Calculated properties

Compound; Symmetry; Case; Theory; Remark; Substitution energy [eV]
CdHgS2; I-42d; Ga substituting for Cd, 1 in 8; LDA; doubtful: it includes the strain energy of another functional's geometry; 0.16
hexagonal Ba5Ga5Sn; P-6m2, #187; Sr-on-Ba substitution (Sr_Ba) (14-fold site), 1 in 15; PBEsol; -; 0.12
La2Mn3RhP4; P-4m2; V substituting for Mn (site 3 of 3), 1 in 9; WC; doubtful: it includes the strain energy of another functional's geometry; -0.15
hexagonal dicobalt arsenide (Co2As); P-62m, #189; Si-on-As substitution (Si_As) (site 1 of 2), 1 in 9; PET-OMat-S (machine-learned potential); -; -0.86
monoclinic LaYCo2; C2, #5; Zn-on-Co substitution (Zn_Co) (site 1 of 2), 1 in 14; PBEsol; doubtful: it relaxed to a cell whose proportions differ from the given one's by over 8%; -0.28
orthorhombic Ba2WO5; Pnma, #62; Sn-on-W substitution (Sn_W), 1 in 4; HSE06; doubtful: it includes the strain energy of another functional's geometry; 8.08
hexagonal TaWMoP3; P-6m2, #187; Zr-on-Ta substitution (Zr_Ta) (site 1 of 2), 1 in 6; PET-OMat-S (machine-learned potential); -; -0.62
triclinic Hg2Zn4S3Se3; P1, #1; Mg-on-Zn substitution (Mg_Zn) (site 2 of 4), 1 in 8; PBEsol; -; -1.19